Within r2SCAN, BaSrCeZrO₆ (P2₁, monoclinic) is found to have a volume of 15.5 Å3/atom.